{"formula": "B1 RbF", "xc": "DFT (PBE)", "remark": "doubtful", "hole eff. mass (directional harmonic avg.) [mₑ]": 3.260}
{"formula": "antifluorite Na2Se", "sg": "Fm-3m, no. 225", "xc": "PBE+D3", "hole eff. mass (directional harmonic avg.) [mₑ]": 0.763}
{"formula": "antifluorite Li2Se", "case": "at 6 gigapascals", "xc": "r2SCAN+D4", "hole eff. mass (directional harmonic avg.) [mₑ]": 0.565}
{"formula": "ScAlGaN3", "sg": "P3m1, no. 156", "xc": "r2SCAN meta-GGA", "hole eff. mass (directional harmonic avg.) [mₑ]": 0.706}
{"formula": "zinc-blende GaP", "sg": "F-43m", "case": "-2.4% biaxial strain in the (001) plane", "experimental value": "unstrained GaP (F-43m): hole mass 0.6 m_e (single value), shear modulus 56.5 GPa, Young's modulus 140 GPa", "xc": "DFT (PBEsol)", "hole eff. mass (directional harmonic avg.) [mₑ]": 0.212, "Voigt–Reuss–Hill shear modulus [GPa]": 53.51, "polycrystalline Young's modulus (Hill) [GPa]": 135.4, "strain-induced change in total energy [meV per atom]": 10.93, "mean in-plane stress (negative in compression) [GPa]": -3.710}
{"formula": "AlBN2", "sg": "P3m1, no. 156", "case": "-0.75% [1-100] uniaxial strain", "xc": "DFT (PBE)", "hole eff. mass (directional harmonic avg.) [mₑ]": 0.818, "strain-induced change in total energy [meV per atom]": 0.556, "σ (uniaxial, tension positive) [GPa]": -2.599}
{"formula": "CaZn2P2", "sg": "P-3m1, no. 164", "xc": "DFT (PBEsol)", "hole eff. mass (directional harmonic avg.) [mₑ]": 0.216}
{"formula": "Zr2N2S", "sg": "P-3m1, no. 164", "xc": "mBJ", "hole eff. mass (directional harmonic avg.) [mₑ]": 0.507}